Simulation summary

Crystal	Space group	Functional	Remark	Mixing energy relative to ZrMn<sub>2</sub> and HfMn<sub>2</sub> in the P63/mmc structure [meV atom⁻¹]
HfZr<sub>3</sub>Mn<sub>8</sub>	P3m1	r2SCAN meta-GGA	doubtful: it includes the strain energy of another functional's geometry	-15.83